Computed values

the gas-phase dissociative ionization e⁻ + Se(OEt) → Se + OEt⁺ (rearranged) + 2 e⁻ by CCSD(T)//ωB97X-D3(BJ) (remark: not checked against measurements) => 0 K thermochemical threshold energy 8.70 eV
aqueous conversion of [MoOF3(OH)2]²⁻ (octahedral, doublet) to [MoO2F3]²⁻ (trigonal bipyramidal, doublet), mass-balanced with liquid-phase water by PBE0-D3(BJ)/SMD//B3LYP-D4 with no outer waters (remark: not checked against measurements) => standard free energy change ΔG° at 25 °C 9.5 kJ mol⁻¹
monoclinic hafnium dioxide (P21/c), point defect B_Hf by r2SCAN meta-GGA => number of unpaired spins in charge state +3 0.0, number of unpaired spins in charge state 0 1, number of unpaired spins in charge state -1 0.0
a free-standing (110) film of 6 cation layers cut from rutile (P42/mnm) TiO2, 2×1 cell, bare by one-shot HSE06 on r2SCAN+rVV10 orbitals and geometries (remark: not checked against measurements; one-shot gaps come out too wide in this compound; the k-mesh can miss a band edge) => average electron affinity (EA) of the top and bottom surfaces 4.35 eV, calculated electronic band gap (counting any surface states) 3.96 eV
CO-precovered Ru(0001) (7.9 CO per nm²) with adsorbed Ru(CO)2, in-plane cell area 1.02 nm² by r2SCAN+rVV10//rev-vdW-DF2 (remark: the same calculation in rev-vdW-DF2 missed its lab check on clean surfaces; an adsorbed state may be short-lived) => E_f (vs. Ru(s), CH4(g), H2O(g), H2(g)) 4.28 eV, ΔΔE_ads vs. clean surface (positive = weaker binding) 1.25 eV
amorphous InGaZnO4 cooled from the melt at 270 K/ps, Ga atom (neighbours O at 1.82, 1.84, 1.85 and 1.87 Å; nearest metal In at 2.99 Å), defect-free quenched configuration #3 by r2SCAN ΔSCF (remark: not checked against measurements; a learned potential made the glass) => Ga 2p XPS binding energy shift vs. the mean over Ga atoms in the defect-free film -0.10 eV
(101) surface of α-cristobalite SiO2 with a single-silanol density of 4.9 nm⁻², etch step (*O)3Si(CF3) + HF(g) + H2O(g) → (*O)2SiF(CF3) + *OH + H2O(g) (HF breaking the Si-O back bond, with H2O as the proton's relay), simulation cell of 1.63 nm² by r2SCAN+rVV10 => d(Si–F) of the new bond in the product 1.59 Å, d(O–H) of the new bond in the product 0.96 Å
monoclinic zirconium oxide, point defect V_O, at the O site with 3 Zr neighbors (average distance 2.09 Å), spin moment 1 μB in the +1 charge state and 0 μB in the 0 charge state, with the 0 charge state in a metastable structure by HISS (remark: the host also self-traps holes; such values missed their lab check) => vertical emission energy for radiative hole capture at charge state 0 3.78 eV, vertical absorption energy for exciting a valence band electron to the defect at charge +1 5.72 eV
bixbyite In2O3 (Ia-3), Cr on In's site, on the In site with 6 O neighbours at a mean 2.19 Å, net spin 2 μB at charge +1 and 3 μB at charge 0, in a metastable form at charge 0 by HISS (remark: such values missed their lab check) => vertical transition energy for radiative electron capture, initial charge state +1 0.70 eV, vertical absorption energy for exciting an electron from the defect at charge 0 to the conduction band 3.12 eV
trigonal Te (P3121), F on Te's site by HSE06 hybrid DFT (remark: an unsure finite-size correction; spin-orbit coupling matters here, and is left out; a charge may not be stable; this method missed its lab check) => (+1/0) charge transition level above the VBM 0.22 eV, donor ionization energy (+1/0) 0.51 eV, acceptor ionization energy (0/-1) 0.25 eV, (0/-1) charge transition level below the CBM 0.47 eV
Ir(111) with 8.8 F/nm² on the terrace, etch step *IrF3 + *F → IrF4(g) (the Ir is an adatom, and takes F from the terrace), surface area of 1.02 nm² per cell by transition-state theory on rev-vdW-DF2//r2SCAN+rVV10 (remark: not checked against measurements; its electronic state is in doubt; the products lie above the transition state) => decimal logarithm of the rate constant for surmounting the barrier (s⁻¹) at T = 25 °C -2.1, decimal logarithm of the rate constant for surmounting the barrier (s⁻¹) at T = 250 °C 4.3, decimal logarithm of the rate constant for surmounting the barrier (s⁻¹) at T = 600 °C 7.7
β-Si3N4(0001) with 5.3 HF/nm² adsorbed on a surface initially bearing 6.0 F/nm² and 6.0 NH/nm², reaction HF(g) → HF(surface, split or whole), surface area of 1.50 nm² per cell by HSE06//r2SCAN+rVV10 (remark: not checked against measurements; a rebuilt layer, which a real surface needn't reach) => avg. reaction energy, zero to current coverage -0.82 eV, mean energy change of the reaction on going from 4.0 nm⁻² to this coverage -0.92 eV